Within RPBE ΔSCF on r²SCAN+rVV10 geometries, a C atom (in C9H9O3Ru; bonded to 2 H, C and Ru; C-C 1.43 Å, C-Ru 2.18 Å) of the adsorbed product of the step Ru(dmbd)(CO)3 → C9H9O3Ru* + H* (Ru(dmbd)(CO)3 dissociates at a C-H bond of one of the diene's methyls; dmbd = 2,3-dimethylbutadiene) on clean Pt(111) (coverage 0.94 per nm²) (remark: not checked against measurements; the program warned about the relaxation's electronic state; the product may have lower forms; a charge-transfer final state, so the main line may lie higher) is found to have a core-level C 1s binding-energy shift (relative to C bonded to 2 H, C and Ru in gaseous Ru(dmbd)(CO)3, after adding the adsorbate-free surface's work function) of -0.26 eV.

A C atom (in CH4Al; bonded to 3 H and Al) of reacted AlMe (turned into CH4Al (with H from the slab, on O)) on hydroxylated α-Al2O3(0001), with 15.3 bridging OH per nm² (coverage 0.73 per nm²) was studied in r²SCAN ΔSCF on r²SCAN+rVV10 geometries (remark: not checked against measurements; other products may be lower), where its core-level C 1s binding-energy shift (relative to C bonded to 3 H and Al in gaseous AlMe) equals -1.66 eV, its initial-state part of the C 1s shift (relative to C bonded to 3 H and Al in gaseous AlMe) equals -0.88 eV and its final-state (screening) part of the C 1s shift (relative to C bonded to 3 H and Al in gaseous AlMe) equals -0.78 eV.